Calculated properties

Crystal, Symmetry, System, Method, Result, measured
Cs₃Mo₂O₈, C2/m, -, r2SCAN+U, volume 21.4 Å³ per atom, -
CaCdF₆Rb₂, Pmc2₁, -, r2SCAN, theoretical band gap 4.87 eV, -
Al₂SrTe₄ (2 1 1), Fddd, -, r2SCAN+rVV10, surface energy 0.45 J/m², -
B₆Ni₂₁Ta₂, Fm3̄m, -, r2SCAN, net magnetic moment 0.00 μB per atom, -
Na₂O₆PaTa, P2₁/c, -, HSEsol, net magnetic moment 0.00 μB per atom, -
TaPt, Pmma, (011) surface, PBEsol, surface energy 2.54 J/m², -
C₁₂Nb₁₆Sn₅ (0001), P6̄m2, -, r2SCAN+rVV10, work function 5.05 eV, -
AlO₆Sc₃, R3̄, -, HSE06, formation energy -3.59 eV per atom, -
Li2TeO4, C2/c, -, r2SCAN+rVV10, density 4.59 g/cm³; energy above competing phases 56 meV/atom; cohesive energy 4.12 eV/atom, "Li2TeO4 (tetragonal, distorted inverse spinel, P4122): density 4.48 g/cm³ (measured density)"
Co₄GeSn₇, Amm2, -, r2SCAN, bulk modulus 105 GPa, -
ScTe₂, P3̄m1, -, LDA, density 6.08 g/cm³; energy above competing phases 131 meV/atom; states at Fermi level 0.60 per eV per atom, -
Ag₃Mg₂O₆Ta, P6₃/mcm, -, r2SCAN, volume 12.8 Å³ per atom, -